GaEt3 adsorbed on fluorinated anatase TiO2(101), with 5.2 terminal F and 5.2 bridging F per nm², coverage 0.86 per nm², intact; r2SCAN+rVV10 (remark: partly dissociated, with a bond stretched by over 18%; the gap nearly closes, so it's sensitive to the cell and method); shortest bond from adsorbate Ga to surface F: 1.98 Å; largest change in Ga-C bond length on adsorption: 0.420 Å; largest change in C-C bond length on adsorption: -0.048 Å; largest change in C-H bond length on adsorption: -0.010 Å